DFT results

optB86b-vdW gives Ga3Te2S (C2/m) a formation energy of -0.42 eV per atom.

r2SCAN+rVV10 gives orthorhombic CsRb2Pd4Sn2 (#42) a formation energy of -0.32 eV per atom.

r²SCAN predicts that CaTi2Ta4N10 (Amm2) has a formation energy of -1.40 eV per atom.

r²SCAN predicts that hexagonal Nb3AlC2 (#194) has a formation energy of -0.64 eV per atom.

r²SCAN predicts that tetragonal Li11Mg6Al15As4Se8S20 (#111) has a formation energy of -1.33 eV per atom.

r²SCAN gives B-site ordered inverse spinel nickel ferrite (#91) a formation energy of -1.60 eV per atom. In experiments on NiFe2O4 (trevorite, Fd-3m), the formation enthalpy is -1070.5 kJ/mol (298 K).

r²SCAN gives hexagonal Ca5Pt3 (#193) a formation energy of -0.85 eV per atom.

r2SCAN+U gives monoclinic CuMnTeO6 (#5) a formation energy of -1.28 eV per atom.